DFT results

| Crystal | System | Theory | Remark | Result |
|---|---|---|---|---|
| bare TiN(100) surface | one impact of a neutral 35 eV Ar atom, normal impact, line of incidence missing the top N by 1.08 Å and the Ti 0.2 Å below the top by 1.12 Å, substrate at 0 K, z measured downward from the highest host atom, z < 0 above | r²SCAN molecular dynamics | one trajectory, not a mean | projectile–nearest-atom separation at 1 fs 4.07 Å; projectile–nearest-atom separation at 6 fs 3.44 Å; projectile–nearest-atom separation at 11 fs 2.84 Å; projectile–nearest-atom separation at 16 fs 2.27 Å; projectile–nearest-atom separation at 21.4 fs 1.83 Å; projectile–nearest-atom separation at 26.6 fs 1.60 Å |
| Mo(110) covered by a half-monolayer O adlayer in threefold hollows, (2×1) periodicity | one impact of a neutral 25 eV Xe atom, incident along the normal, on a line that passes 0.97 Å from Mo 0.1 Å below the top and 1.70 Å from Mo at the top, slab at 0 K, depths below the host's highest atom, negative above it | r²SCAN molecular dynamics | one trajectory, not a mean | projectile–nearest-atom separation at 61.2 fs 2.10 Å; projectile–nearest-atom separation at 103.1 fs 2.58 Å; projectile–nearest-atom separation at 187.1 fs 3.08 Å; projectile–nearest-atom separation at 268.1 fs 3.41 Å; projectile–nearest-atom separation at 340.1 fs 3.59 Å; projectile–nearest-atom separation at 412.1 fs 4.87 Å |